Crystal; Case; Theory; Remark; Result
partially Br-exchanged GaN(101̄0) (4.1 NH₂ per nm² replaced by Br), originally with one NH₂ on each top Ga and one H on each top N; reaction NH2(surface) + 1/2 Br2(g) → Br(surface) + 1/2 N2(g) + H2(g), A = 0.99 nm² per surface cell; RPBE//r2SCAN+rVV10; not checked against measurements; integral reaction energy at this coverage, averaged from zero coverage -0.64 eV
fluorite calcium fluoride; platinum in an interstitial position (Ptᵢ); HSE06; "a lower state may be missing; the guest may have taken a host atom's site; spin-orbit coupling matters here, and is left out; less sure for a partly filled d or f shell; a charge may not be stable; the carriers may be the host's own; the host's gap may be too narrow; this method missed its lab check"; "(3+/4+) transition level above the valence band 2.12 eV; (3+/4+) transition level below the conduction band 7.33 eV"